DFT results

[r2SCAN+rVV10] Ag4Cl6F (C2): nearest neighbours (Ag–F) = 2.11 Å, nearest neighbours (Ag–Cl) = 2.36 Å
[DFT (r2SCAN)] Sr3Ca6Mg (P2_1/m): nearest neighbours (Ca–Mg) = 3.42 Å, nearest neighbours (Ca–Ca) = 3.70 Å, nearest neighbours (Sr–Ca) = 3.91 Å